DFT results

Calculations on the reaction O-H* + Mo(NtBu)2(NMe2)2 → O-Mo(NtBu)2(NMe2)* + HNMe2 (Mo(NtBu)2(NMe2)2 = bis(tert-butylimido)bis(dimethylamido)molybdenum) at a full inhibitor layer of bis(dimethylamino)dimethylsilane (bound by SiMe2(NMe2)2 + H* → SiC4H12N* + C2H7N; 1.8 per nm²), less one molecule per cell, on amorphous Al2O3 with 7.2 OH per nm² (1.11 nm² cell, gas at 10 Pa) with transition-state theory on ωB97M-V//r2SCAN+rVV10 (remark: not checked against measurements; crowded by its periodic images; from a constrained structure, not a true saddle; one patch of a glass that a learned potential made; the slab has a lower form; the top may be a constrained point on the way into the layer; with estimated vibrations) yield a Arrhenius activation energy of the reaction from the adsorbed state (250 °C) of 0.71 eV and a log10 of the rate constant of the reaction from the adsorbed state in s⁻¹ (250 °C) of 5.2.
Calculations on the reaction O-H* + HfCp(NMe2)3 → O-Hf(C5H5)(NMe2)2* + HNMe2 (HfCp(NMe2)3 = (cyclopentadienyl)tris(dimethylamido)hafnium) at a full inhibitor layer of bis(dimethylamino)dimethylsilane (bound by SiMe2(NMe2)2 + H* → SiC4H12N* + C2H7N; 2.1 per nm²), less one molecule per cell, on amorphous SiO2 surface with an OH density of 4.1 nm⁻² (1.45 nm² periodic slab, gas held at 10 Pa) with transition-state theory on optB88-vdW//r2SCAN+rVV10 (remark: not checked against measurements; one patch of a glass that a learned potential made; the reference layer relaxed to a lower form; the slab has a lower form; with estimated vibrations) yield a Arrhenius activation energy of the reaction from the adsorbed state (250 °C) of 0.09 eV, a log10 of the rate constant of the reaction from the adsorbed state in s⁻¹ (250 °C) of 11.4, a log10 of the reverse rate constant in s⁻¹ (250 °C) of 5.3 and a log10 of the reaction probability per collision (250 °C) of 0.0.
Calculations on the reaction O-H* + HfCl4 → O-HfCl3* + HCl at a full inhibitor layer of butanethiol (bound by BuSH + OH* → C4H9S* + H2O; 3.1 per nm²), less one molecule per cell, on amorphous Ta2O5 with 4.7 OH per nm² (1.27 nm² cell, gas at 10 Pa) with transition-state theory on optB88-vdW//r2SCAN+rVV10 (remark: not checked against measurements; an unconfirmed saddle; one patch of a glass that a learned potential made; the slab has a lower form; with estimated vibrations) yield a Arrhenius activation energy of the reaction from the adsorbed state (250 °C) of 0.73 eV, a log10 of the rate constant of the reaction from the adsorbed state in s⁻¹ (250 °C) of 6.1, a log10 of the reverse rate constant in s⁻¹ (250 °C) of 12.5 and a log10 of the reaction probability per collision (250 °C) of 0.0.
Calculations on the reaction NH2* + Si(OH)(OtBu)3 → C12H27O4Si* + NH3 (Si(OH)(OtBu)3 = tris(tert-butoxy)(hydroxy)silane) on amorphous Si3N4 with 4.3 NH2 and 4.3 NH per nm² (1.16 nm² cell, gas at 10 Pa) with transition-state theory on HSE06-D3(BJ)//r2SCAN+rVV10 (remark: r2SCAN+rVV10 missed its lab check on sticking probabilities; a lower path may exist; crowded by its periodic images; its edge-sharing tetrahedra may be unusually reactive; one patch of a glass that a learned potential made; the slab has a lower form; with estimated vibrations) yield a Arrhenius activation energy of the reaction from the adsorbed state (250 °C) of 1.29 eV, a log10 of the rate constant of the reaction from the adsorbed state in s⁻¹ (250 °C) of -1.3, a log10 of the reverse rate constant in s⁻¹ (250 °C) of -0.1 and a log10 of the reaction probability per collision (250 °C) of -6.6.
With transition-state theory on r2SCAN+rVV10, we obtain for the reaction MoCp2H2 → MoH(C5H5)2* + H* (MoCp2H2 = bis(cyclopentadienyl)dihydridomolybdenum) on bare Mo(110) (1.12 nm² cell, gas at 10 Pa) (remark: this method missed its lab check on sticking probabilities; a lower path may exist; the adsorbed molecule has a nearly broken bond; the saddle may be that of another motion) a Arrhenius activation energy of the reaction from the adsorbed state (250 °C) of 0.30 eV, a log10 of the prefactor of the reaction from the adsorbed state in s⁻¹ (250 °C) of 12.9 and a log10 of the rate constant of the reaction from the adsorbed state in s⁻¹ (250 °C) of 10.0.
Calculations on the reaction O-H* + MoO2Cl2 → O-MoO2Cl* + HCl at a full inhibitor layer of aniline (bound by aniline + OH* → C6H6N* + H2O; 4.2 per nm²), less one molecule per cell, on amorphous HfO2 surface with an OH density of 6.7 nm⁻² (1.19 nm² periodic slab, gas held at 10 Pa) with transition-state theory on r2SCAN+rVV10 (remark: not checked against measurements; a higher saddle may lie on the way; one patch of a glass that a learned potential made; with estimated vibrations) yield a Arrhenius activation energy of the reaction from the adsorbed state (400 °C) of 1.27 eV, a log10 of the prefactor of the reaction from the adsorbed state in s⁻¹ (400 °C) of 13.2, a log10 of the rate constant of the reaction from the adsorbed state in s⁻¹ (400 °C) of 3.7 and a log10 of the reaction probability per collision (400 °C) of -5.0.
With transition-state theory on rev-vdW-DF2//r2SCAN+rVV10, we obtain for the reaction AlMe3 → C3H8Al* + H* (by C-H scission; AlMe3 = trimethylaluminium) at a full inhibitor layer of aniline (bound by aniline → C6H6N* + ½ H2; 1.9 per nm²) on clean ruthenium (0001) surface (1.57 nm² periodic slab, gas held at 10 Pa) (remark: not checked against measurements; an unconfirmed saddle; other bonds change too; with estimated vibrations) a Arrhenius activation energy of the reaction from the adsorbed state (250 °C) of 0.34 eV, a log10 of the rate constant of the reaction from the adsorbed state in s⁻¹ (250 °C) of 9.8, a log10 of the reverse rate constant in s⁻¹ (250 °C) of 6.7 and a log10 of the reaction probability per collision (250 °C) of 0.0.
Calculations on the reaction OH* + aniline → NHPh* + H2O on Cu2O(100) surface bearing 5.6 bridging OH groups per nm², representing the native oxide of copper (1.43 nm² periodic slab, gas held at 10 Pa) with transition-state theory on rev-vdW-DF2//r2SCAN+rVV10 (remark: this method missed its lab check on sticking probabilities) yield a Arrhenius activation energy of the reaction from the adsorbed state (250 °C) of 0.54 eV, a log10 of the rate constant of the reaction from the adsorbed state in s⁻¹ (250 °C) of 7.1, a log10 of the reverse rate constant in s⁻¹ (250 °C) of 6.8 and a log10 of the reaction probability per collision (250 °C) of -4.0.
Calculations on the reaction O-H* + MoOCl4 → O-MoOCl3* + HCl on disordered RuO2 layer on Ru(0001), with 3.8 OH per nm² (a model of ruthenium's native oxide) (1.57 nm² cell, gas at 10 Pa) with transition-state theory on r2SCAN+rVV10 (remark: this method missed its lab check on sticking probabilities; includes a rearrangement of the surface; its electronic state is in doubt; one patch of a glass that a learned potential made; other bonds change too; with estimated vibrations) yield a Arrhenius activation energy of the reaction from the adsorbed state (250 °C) of 0.86 eV, a log10 of the prefactor of the reaction from the adsorbed state in s⁻¹ (250 °C) of 13.1 and a log10 of the rate constant of the reaction from the adsorbed state in s⁻¹ (250 °C) of 4.9.
With transition-state theory on r2SCAN+rVV10, we obtain for the reaction MoO2Cl2 → MoOCl* + O* + Cl* (in which further bonds part too) on bare C54 TiSi2(001) surface (1.57 nm² periodic slab, gas held at 10 Pa) (remark: this method missed its lab check on sticking probabilities; a lower path may exist; other bonds change too; the slab has a lower form; with estimated vibrations) a Arrhenius activation energy of the reaction from the adsorbed state (250 °C) of 0.18 eV, a log10 of the prefactor of the reaction from the adsorbed state in s⁻¹ (250 °C) of 12.7, a log10 of the rate constant of the reaction from the adsorbed state in s⁻¹ (250 °C) of 10.9, a log10 of the reverse rate constant in s⁻¹ (250 °C) of 4.1 and a log10 of the reaction probability per collision (250 °C) of 0.0.
With transition-state theory on optB88-vdW//r2SCAN+rVV10, we obtain for the reaction C11H19O2* + H2O → Hthd + OH* at a full inhibitor layer of 2,2,6,6-tetramethyl-3,5-heptanedione (enol) (bound by Hthd → C11H19O2* + ½ H2; 1.3 per nm²) on clean copper (111) surface (1.48 nm² periodic slab, gas held at 10 Pa) (remark: r2SCAN+rVV10 missed its lab check on layers' densities and losses; includes a rearrangement of the surface) a Arrhenius activation energy of the reaction from the adsorbed state (250 °C) of 0.30 eV and a log10 of the rate constant of the reaction from the adsorbed state in s⁻¹ (250 °C) of 9.4.
Calculations on the reaction HfCl4 → HfCl3* + Cl* at a full inhibitor layer of pyridine (bound by pyridine → C5H4N* + ½ H2; 4.7 per nm²), less one molecule per cell, on clean tungsten (110) surface (1.48 nm² periodic slab, gas held at 10 Pa) with transition-state theory on rev-vdW-DF2//r2SCAN+rVV10 (remark: not checked against measurements; a higher saddle may lie on the way; the inhibitors move aside, over an unknown barrier; with estimated vibrations) yield a Arrhenius activation energy of the reaction from the adsorbed state (250 °C) of 1.70 eV, a log10 of the rate constant of the reaction from the adsorbed state in s⁻¹ (250 °C) of -3.3, a log10 of the reverse rate constant in s⁻¹ (250 °C) of 10.3 and a log10 of the forward rate per site in s⁻¹, ignoring the reverse reaction (250 °C) of -3.3.
Calculations on the reaction BuCN → C5H8N* + H* (by C-H scission, on the surface's metal atoms; BuCN = pentanenitrile) on bare TiN(100) surface (1.16 nm² periodic slab, gas held at 10 Pa) with transition-state theory on rev-vdW-DF2//r2SCAN+rVV10 (remark: this method missed its lab check on sticking probabilities) yield a Arrhenius activation energy of the reaction from the adsorbed state (250 °C) of 1.26 eV, a log10 of the rate constant of the reaction from the adsorbed state in s⁻¹ (250 °C) of 0.5, a log10 of the reverse rate constant in s⁻¹ (250 °C) of 3.1 and a log10 of the reaction probability per collision (250 °C) of -9.1.
With transition-state theory on r2SCAN+rVV10, we obtain for the reaction Si-H* + Hf(NEtMe)4 → Si-Hf(NEtMe)3* + HNEtMe (Hf(NEtMe)4 = tetrakis(ethylmethylamido)hafnium) on silicon (100) surface, 2×1 dimer reconstruction, with one hydrogen atom on each dimer atom (1.18 nm² periodic slab, gas held at 10 Pa) (remark: this method missed its lab check on sticking probabilities; crowded by its periodic images) a Arrhenius activation energy of the reaction from the adsorbed state (250 °C) of 0.56 eV, a log10 of the prefactor of the reaction from the adsorbed state in s⁻¹ (250 °C) of 12.8, a log10 of the rate constant of the reaction from the adsorbed state in s⁻¹ (250 °C) of 7.4 and a log10 of the reaction probability per collision (250 °C) of -6.8.
Calculations on the reaction O-H* + MoCl5 → O-MoCl4* + HCl at a full inhibitor layer of bis(dimethylamino)dimethylsilane (bound by SiMe2(NMe2)2 + H* → SiC4H12N* + C2H7N; 2.3 per nm²), less one molecule per cell, on hydroxylated m-ZrO2(-111) slab carrying 4.5 bridging OH per nm² (1.33 nm² periodic slab, gas held at 10 Pa) with transition-state theory on HSE06-D3(BJ)//r2SCAN+rVV10 (remark: not checked against measurements; with estimated vibrations) yield a Arrhenius activation energy of the reaction from the adsorbed state (400 °C) of 1.95 eV, a log10 of the rate constant of the reaction from the adsorbed state in s⁻¹ (400 °C) of -1.0, a log10 of the reverse rate constant in s⁻¹ (400 °C) of 2.7 and a log10 of the reaction probability per collision (400 °C) of 0.0.
Calculations on the reaction aniline → NHPh* + H* (by N-H scission) on pristine NiSi(010) in the Pnma setting, where b is the smallest lattice parameter (1.13 nm² periodic slab, gas held at 10 Pa) with transition-state theory on optB88-vdW//r2SCAN+rVV10 (remark: r2SCAN+rVV10 missed its lab check on sticking probabilities; the slab has a lower form) yield a Arrhenius activation energy of the reaction from the adsorbed state (250 °C) of 0.75 eV, a log10 of the rate constant of the reaction from the adsorbed state in s⁻¹ (250 °C) of 5.8, a log10 of the reverse rate constant in s⁻¹ (250 °C) of 12.1 and a log10 of the reaction probability per collision (250 °C) of 0.0.
With transition-state theory on rev-vdW-DF2//r2SCAN+rVV10, we obtain for the reaction O-H* + MoCl5 → O-MoCl4* + HCl at a full inhibitor layer of acetylacetone (enol) (bound by Hacac + OH* → C5H7O2* + H2O; 2.0 per nm²), less one molecule per cell, on amorphous TiO2 with 4.1 OH per nm² (1.46 nm² cell, gas at 10 Pa) (remark: not checked against measurements; one patch of a glass that a learned potential made; with estimated vibrations) a Arrhenius activation energy of the reaction from the adsorbed state (400 °C) of 0.20 eV, a log10 of the rate constant of the reaction from the adsorbed state in s⁻¹ (400 °C) of 11.7, a log10 of the reverse rate constant in s⁻¹ (400 °C) of 11.8 and a log10 of the reaction probability per collision (400 °C) of 0.0.
With transition-state theory on r2SCAN+rVV10, we obtain for the reaction Ge-H* + SiH2Cl2 → Ge-Cl* + SiH3Cl on germanium (100) surface, 2×1 dimer reconstruction, with one hydrogen atom on each dimer atom (1.28 nm² periodic slab, gas held at 10 Pa) (remark: this method missed its lab check on sticking probabilities) a Arrhenius activation energy of the reaction from the adsorbed state (250 °C) of 1.35 eV, a log10 of the prefactor of the reaction from the adsorbed state in s⁻¹ (250 °C) of 12.3, a log10 of the rate constant of the reaction from the adsorbed state in s⁻¹ (250 °C) of -0.7, a log10 of the reverse rate constant in s⁻¹ (250 °C) of 0.9 and a log10 of the reaction probability per collision (250 °C) of -14.5.
Calculations on the reaction Mo(CO)6 → Mo(CO)5* + CO on OH-functionalized 4H-SiC(0001) with one group on each top-layer Si atom (0.98 nm² periodic slab, gas held at 10 Pa) with transition-state theory on ωB97M-V//r2SCAN+rVV10 (remark: r2SCAN+rVV10 missed its lab check on sticking probabilities; on the hexagonally stacked one of this polytype's two terraces) yield a Arrhenius activation energy of the reaction from the adsorbed state (250 °C) of 1.35 eV, a log10 of the rate constant of the reaction from the adsorbed state in s⁻¹ (250 °C) of 0.3, a log10 of the reverse rate constant in s⁻¹ (250 °C) of 6.1 and a log10 of the reaction probability per collision (250 °C) of -13.2.
With transition-state theory on rev-vdW-DF2//r2SCAN+rVV10, we obtain for the reaction Ru(EtCp)(NC4H4) → C11H12NRu* + H* (by C-H scission; Ru(EtCp)(NC4H4) = (ethylcyclopentadienyl)(pyrrolyl)ruthenium) on clean cobalt (0001) surface (0.84 nm² periodic slab, gas held at 10 Pa) (remark: this method missed its lab check on sticking probabilities; a higher saddle may lie on the way; crowded by its periodic images; the adsorbed molecule has a nearly broken bond; with estimated vibrations) a Arrhenius activation energy of the reaction from the adsorbed state (250 °C) of 1.31 eV and a log10 of the rate constant of the reaction from the adsorbed state in s⁻¹ (250 °C) of 1.2.
Calculations on the reaction hexyne → C6H9* + H* (by C-H scission; hexyne = 3-hexyne) on clean platinum (111) surface (1.07 nm² periodic slab, gas held at 10 Pa) with transition-state theory on r2SCAN+rVV10 (remark: this method missed its lab check on sticking probabilities; its electronic state is in doubt) yield a Arrhenius activation energy of the reaction from the adsorbed state (250 °C) of 0.71 eV, a log10 of the prefactor of the reaction from the adsorbed state in s⁻¹ (250 °C) of 12.7, a log10 of the rate constant of the reaction from the adsorbed state in s⁻¹ (250 °C) of 5.9, a log10 of the reverse rate constant in s⁻¹ (250 °C) of 4.8 and a log10 of the reaction probability per collision (250 °C) of 0.0.